DFT results

Task: estimate the r²SCAN result for Zn2Si2Sb3P (C2).
Answer: magnetic moment 0.0 Bohr magnetons per atom

Q: What does RPBE give for PrRh2P2 (P4/nmm) (remark: +0.45 eV on another face)?
A: The N adsorption energy (RPBE) is -0.20 eV.

Task: estimate the r²SCAN result for the (10-10) surface plane of Ba3MgSi2O8 (P-3).
Answer: IP 5.6 eV

Q: What does r²SCAN give for the (10-17) surface plane of Nd4TiSn3O14 (R-3m) (remark: may be polar)?
A: The surface energy σ is 1.4 J/m^2.

Q: What does r²SCAN give for cubic Laves phase LaIr2?
A: The Fermi velocity (RMS average) is 3.98 10⁵ m/s, the plasma frequency along the a axis is 2.51 eV, the ω_p (E ∥ b) is 2.51 eV and the plasma energy along the c direction is 2.51 eV.

Task: estimate the r²SCAN result for the (010) surface plane of NbPt3 (Pmmn).
Answer: surface energy σ 1.9 J/m^2

Q: What does r²SCAN give for the (112) surface plane of Cr3B4 (Immm)?
A: The vacuum work function is 4.9 eV.
Experimentally, Cr3B4 (Immm) has a work function of 3.14 eV (298 K).

Task: estimate the r²SCAN result for the (201) surface plane of La2MgNi2 (P4/mbm) (nonmagnetic calculation).
Answer: vacuum work function 3.0 eV

Task: estimate the r2SCAN+rVV10 result for AgCu3Ga4Se8 (P1).
Answer: density 5.65 g/cm3, formation energy ΔE_cp relative to the most competing phases 6 meV atom⁻¹ and atomisation energy per atom 3.62 eV per atom

Task: estimate the derived from HSE06, and from the study of self-trapping (r2SCAN, with the carrier's self-interaction removed), with any spin-orbit correction result for PbZrO4 (P2/c).
Answer: calculated separation of the self-trapped hole level from the CBM (any SOC correction included in the gap) 1.88 eV

Task: estimate the r2SCAN+rVV10 result for a nitrogen interstitial defect (N_{i}) in Y3As2Te (P-3m1).
Answer: binding energy of an extra nitrogen atom to the host lattice -0.03 eV, partial atomic volume of a single added N atom 17.1 Å³ and difference in total cell magnetic moment (with minus without one interstitial N atom) 0.00 μ_B

Q: What does r²SCAN give for RbMn4O8 (C2/m)?
A: The bulk elastic modulus is 157 GPa.

Task: estimate the r2SCAN+rVV10 result for the (001) surface plane of RbCaAs (P4/nmm).
Answer: surface energy σ 0.3 J/m^2

Q: What does r²SCAN give for the (301) surface plane of Zr4TaAl3 (I4/mcm)?
A: The surface energy σ is 2.0 J/m^2.

Task: estimate the r2SCAN+rVV10 result for RbSn3As3 (Pnma).
Answer: magnetic moment 0.0 Bohr magnetons per atom

Task: estimate the r²SCAN result for the (310) surface plane of Nb5W4 (I4/mmm).
Answer: vacuum work function 3.8 eV

Q: What does r2SCANh give for Cu24P7NSe16S16 (Cm)?
A: The magnetic moment is 0.0 Bohr magnetons per atom.

Q: What does the study of adsorption in HSE06+D4 (starting from r2SCAN's structures) give for the (101) surface plane of ZrIrSi (Pnma)?
A: The HSE06-D4 E_ad of H is -1.12 eV.

Q: What does r²SCAN give for CaRh6Si3Sb (P-6m2)?
A: The rigidity modulus is 77 GPa and the elastic modulus (E) is 203 GPa.

Task: estimate the r2SCAN+rVV10 result for a neutral Ag vacancy in CsTb2Ag3Se5 (Cmcm) (remark: 4f moments left out).
Answer: net moment change per monovacancy (ΔM_vac) 0.00 μ_B

Task: estimate the r²SCAN result for the (11-20) surface of HfZr (P-6m2).
Answer: surface energy σ 1.9 J/m^2

Q: What does the study of doping limits (r2SCAN, against HSE06's band edges) give for NaSi (C2/c)?
A: The n-type pinning energy below the CBM is -0.20 eV.

Task: estimate the RPBE result for the (0001) surface plane of TiNb4S8 (P63/mmc).
Answer: *CO adsorption energy ΔE from RPBE -0.97 eV

Q: What does G0W0 from HSE06 (with r2SCAN's spin-orbit coupling added) give for ZnInGaO4 (R3m) (start: HSE06)?
A: The lowest direct QP gap from one-shot GW on HSE06 with spin-orbit interaction included is 3.91 eV and the difference between the lowest direct and fundamental band gaps (E_dir − E_g) from G₀W₀ on top of HSE06, including SOC is 0.00 eV.

Task: estimate the r²SCAN result for CeThCN (P4/mmm).
Answer: rigidity modulus 78 GPa and elastic modulus (E) 194 GPa

Task: estimate the r²SCAN result for the (332) surface of Ta4Nb4Ru (I4/mmm).
Answer: vacuum work function 3.8 eV

Task: estimate the r2SCAN+rVV10 result for Sc6Ga3O2 (I4/mmm).
Answer: magnetic moment 0.0 Bohr magnetons per atom

Q: What does RPBE give for the (100) surface plane of PtAu2Sn4 (C2/m)?
A: The vacuum work function is 4.2 eV.

Task: estimate the r2SCAN+U result for CaFe2Si4O12 (C2).
Answer: calculated energy gap 3.0 eV

Task: estimate the r²SCAN result for Ti4TaIr (C2/m).
Answer: density 9.59 g/cm3, formation energy ΔE_cp relative to the most competing phases 20 meV atom⁻¹, atomisation energy per atom 6.03 eV per atom and density of states at the Fermi level 1.08 per eV per atom

Task: estimate the r²SCAN result for CrNi2B4 (Immm).
Answer: density 6.43 g/cm3, formation energy ΔE_cp relative to the most competing phases 11 meV atom⁻¹, atomisation energy per atom 5.66 eV per atom and density of states at the Fermi level 0.33 per eV per atom

Q: What does r²SCAN give for the (100) surface plane of Zr4Zn2O (C2/m)?
A: The surface energy σ is 1.6 J/m^2.